Simulation summary

cesium magnesium fluoride Cs₂MgF₄ [I4/mmm], anion: F
functional: DFT (r2SCAN)
hydrolysis energy (forming HF): 0.45 eV per H₂O